When Ar trapped at a vacancy of Si in Ni3Si (Pm-3m) is calculated with PBEsol on rescaled r²SCAN geometries (remark: not checked against measurements; the lowest interstitial has a host atom off its site, which may take a high barrier to reach; in the undisturbed crystal it would dissolve less, bind to vacancies more strongly and perhaps move faster; the small cell strains the interstitial, raising its energy), the log10 of the vacancy-to-host-atom ratio at which half of the argon is trapped at 100 °C is -90.2, the log10 of the vacancy-to-host-atom ratio at which half of the argon is trapped at 400 °C is -49.5 and the log10 of the vacancy-to-host-atom ratio at which half of the argon is trapped at 800 °C is -30.6.